ScCo2In (Fm-3m) was studied in HSE06, where its ν_H equals 0.213, its longitudinal acoustic velocity (polycrystalline average) equals 6.033 km/s, its S-wave velocity of the polycrystalline material equals 3.643 km/s and its Debye temperature (elastic) equals 491.7 K.
Within r2SCAN+D3(BJ), HfNbSe4 (P2/m, No. 10) is found to have a density of states within about 0.4 eV of the Fermi energy of 0.436 states/eV per atom.
Zr2AlIn (Pmmm) was studied in HISS, where its density of states within about 0.2 eV of the Fermi energy equals 0.464 states/eV per atom, its avg. Fermi velocity v_F equals 5.780 10⁵ m/s, its G_H equals 65.41 GPa, its Young's modulus (Voigt–Reuss–Hill average) equals 163.7 GPa, its ν_H equals 0.252 and its longitudinal acoustic velocity (polycrystalline average) equals 5.474 km/s.
Within HSE06, KYSSe (R3m, No. 160) is found to have a calculated direct band gap of 3.775 eV.
NaGdSe2 (R-3m, No. 166) (-0.8% equibiaxial strain in (0001)) was studied in HSE06, where its min. optical phonon freq. at Γ (imag. as negative) equals 106.8 cm⁻¹.
PtIrNi2Si2 (P3m1, No. 156) was studied in PBEsol, where its room-temperature resistivity equals 13.6 μΩ·cm.
TlRbBi2S4 (C2, No. 5) was studied in HSE06, where its calculated band-gap energy equals 1.74 eV.
Within WC, SnCd4Se5 (I-4) is found to have a calculated band-gap energy of 1.23 eV.
Within PBEsol, Sr3Ca5As4 (C2, No. 5) is found to have a bulk modulus of 37 GPa.
Within r2SCAN, Ba2MgF6 (I4/mmm) (+1.5% biaxial strain in the (001) plane, other dimensions held) is found to have a calculated direct band gap of 7.766 eV.
KTe (Pbam, No. 55) was studied in r2SCAN (remark: without LO-TO splitting), where its highest-frequency Γ mode without LO–TO splitting equals 158 cm⁻¹.
Within rev-vdW-DF2, LiSi (P3m1, No. 156) is found to have a density of states within about 0.2 eV of the Fermi energy of 0.112 states/eV per atom.